Computed values

wolframite nickel tungsten oxide / r2SCAN+U / ΔG_OH*: 2.11 eV / overpotential for the oxygen evolution reaction (OER): 0.89 V / reaction free energy of the OH* → O* step: 2.12 eV / absolute difference between 1.6 eV and the free energy change of the OH-to-O step: 0.52 eV
Li$_{5}$Fe$_{7}$O$_{12}$ in C2 / r2SCAN+U / ΔG_OH*: 0.33 eV / overpotential for the oxygen evolution reaction (OER): 0.79 V / reaction free energy of the OH* → O* step: 2.02 eV / absolute difference between 1.6 eV and the free energy change of the OH-to-O step: 0.42 eV
orthorhombic CaVO$_{3}$ in Pnma / r2SCAN+U / ΔG_OH*: -0.40 eV / overpotential for the oxygen evolution reaction (OER): 1.87 V / reaction free energy of the OH* → O* step: 0.00 eV / absolute difference between 1.6 eV and the free energy change of the OH-to-O step: 1.60 eV
Ra$_{2}$V$_{3}$O$_{9}$ in Cc / r2SCAN+U / ΔG_OH*: 0.36 eV / overpotential for the oxygen evolution reaction (OER): 1.63 V / reaction free energy of the OH* → O* step: 0.45 eV
NaLiMn$_{2}$Fe$_{4}$(PO$_{4}$)$_{6}$ in P1 / r2SCAN+U / ΔG_OH*: 1.66 eV
Fe7Ti5O18 in P1 / r2SCAN meta-GGA / ΔG_OH*: -0.19 eV / overpotential for the oxygen evolution reaction (OER): 0.63 V / reaction free energy of the OH* → O* step: 1.86 eV / absolute difference between 1.6 eV and the free energy change of the OH-to-O step: 0.26 eV
CdTa$_{2}$O$_{6}$ (cadmium metatantalate) in Pbcn / r2SCAN meta-GGA / ΔG_OH*: 1.87 eV / reaction free energy of the OH* → O* step: 2.44 eV / absolute difference between 1.6 eV and the free energy change of the OH-to-O step: 0.84 eV
orthorhombic SmVO$_{3}$ / r2SCAN+U / ΔG_OH*: -1.16 eV / overpotential for the oxygen evolution reaction (OER): 1.85 V / reaction free energy of the OH* → O* step: 0.26 eV / absolute difference between 1.6 eV and the free energy change of the OH-to-O step: 1.34 eV